Computed values

Br/Mo(110) at a coverage of 7.2 atoms/nm², recoil ejection of MoBr from the surface, kick along the outward normal to the entire MoBr group with the ligands it shares with neighbours, 10 Mo–Mo, 1 Mo–Br and 2 Br–Mo surface bonds, Mo 2.07 Å beneath the top atom, cell area 0.84 nm², 0 K by r²SCAN -> mean length of its Mo-Mo bonds to the surface (before the kick) 2.90 Å, length of its Mo-Br bond to the surface (before the kick) 2.84 Å, mean length of its Br-Mo bonds to the surface (before the kick) 2.65 Å, Mo-Br bond length within the group (before the kick) 2.84 Å, total Bader charge of the group (before the kick) -0.30 e, Bader charge of the kicked Mo (before the kick) 0.20 e